Computed values

0.5-µm-thick AlIn3As3P layer doped at 1 × 10¹⁵ cm⁻³
functional: golden-rule ionisation rates on PBE orbitals with energies matched to HSE06
electrons' ionisation threshold: 3.35 eV

0.5-micron AlGaAs2 layer with 5E16/cm³ doping
functional: golden-rule ionisation rates on PBE orbitals with energies matched to HSE06
electrons' ionisation threshold: 3.28 eV

1.4-µm-thick Ga2AsP layer doped at 1 × 10¹⁵ cm⁻³
functional: golden-rule ionisation rates on PBE orbitals with energies matched to HSE06
electrons' ionisation threshold: 3.38 eV

1.15-µm-thick AlGaP2 layer doped at 1 × 10¹⁵ cm⁻³
functional: golden-rule ionisation rates on PBE orbitals with energies matched to HSE06
electrons' ionisation threshold: 3.76 eV